DFT results

InTiS2 (R-3m) by r2SCAN+rVV10 => energy of formation -1.2 eV per atom
LaMg2I7 (C2/m) by r2SCAN => mean electron mass 1.37 electron masses
CaGe2P2 (R-3m) by r2SCAN with spin-orbit coupling => inversion energy by r2SCAN (negative if inverted) 0.06 eV
ordered Mg0.5Cd0.5Pt (P4/mmm) by PBEsol => resistivity at 300 K of a square wire 8 nm wide 14.7 μΩ cm
Bi2S3 (P63mc) by r2SCAN+D4 => net moment 0.0 μB per atom
spinel MgSc2Te4 by HSE06 => computed least direct gap 1.16 eV
RaTeI (Pnma) by r2SCAN+rVV10 with independent particles and HSE06's gap => electronic permittivity by independent particles 7.53, spread of the onset of absorption between polarisations 1.26 eV, limiting solar efficiency of a film 500 nm thick 16.1 %, absorption coefficient at 589 nm 25.10 per μm
silica (C2/m) by r2SCAN+rVV10 => density 2.69 g/cm³, cohesive energy 6.53 eV/atom [experiment: SiO2 (phase not stated): cohesive energy 445.8 kcal/mol, or 6.444 eV per atom (crystalline); SiO2 (α-tridymite): density 2.27 g/cm³ (298 K)]